the gas-phase ligand exchange Cu(P(CH3)3)(acac) + BH3 → CuH(P(CH3)3) + BH2OC(CH3)(CHC(CH3)(O)), acac: acetylacetonate | ωB97X-D3(BJ) | new Cu–H bond length in the first product 1.54 Å | Mayer bond order (MBO) of the newly formed Cu–H bond in the first product 0.95 | q_Hirshfeld(Cu) in product 1 0.06 e | newly formed B–O bond distance in product 2 1.53 Å | Mayer bond index for the B-O bond formed in the second product 1.58 | Hirshfeld (stockholder) charge on the second product's B atom 0.06 e